ScAlO3 perovskite (Pnma) was studied in PBE0, where its formation energy equals -3.44 eV per atom.
Within DFT-HSE06, rock-salt LaN (Fm-3m) is found to have a formation energy of -1.36 eV per atom. Experiment gives it a formation enthalpy of -72 kcal/mol (NaCl type).